First-principles data

Calculations on a C atom (in C6H15O6Si; bonded to 3 H and C; one of 3 alike) of the adsorbed product of the step O-Si(OEt)3* + O3 → O-Si(OEt)2(OCHMe-OOOH)* (earlier: Si(OEt)4 binds at O-H and loses OEt as EtOH) on α-cristobalite SiO2 (101) with silanol number αOH = 4.9 nm⁻² (single silanols) (surface concentration Γ = 0.61 nm⁻²) with r²SCAN ΔSCF on r²SCAN+rVV10 geometries (remark: its lab check passed, but had no case like this; the product may have lower forms) yield a BE(C 1s) relative to E_vac of the surface prior to adsorption (single-line experimental calibration) of 290.74 eV.
Calculations on a C atom (bonded to 3 H and C; one of 8 alike) of intact adsorbed Hf(OiPr)4 on hydroxylated monoclinic HfO2 (-111) facet with 2.3 terminal OH and 2.3 μ-OH groups per nm² (surface concentration Γ = 0.57 nm⁻²) with r²SCAN ΔSCF on r²SCAN+rVV10 geometries (remark: its lab check passed, but had no case like this) yield a BE(C 1s) relative to E_vac of the surface prior to adsorption (single-line experimental calibration) of 289.52 eV.
Calculations on a C atom (in C2H6ClSi; bonded to 3 H and Si; C-Si 1.88 Å) of reacted SiMe2Cl2 (split into C2H6ClSi (on O) and Cl (on Al)) on clean α-Al2O3(0001) slab (surface concentration Γ = 0.73 nm⁻²) with PBEsol ΔSCF on r²SCAN+rVV10 geometries (remark: its lab check passed, but had no case like this; other products may be lower) yield a BE(C 1s) relative to E_vac of the surface prior to adsorption (single-line experimental calibration) of 289.57 eV.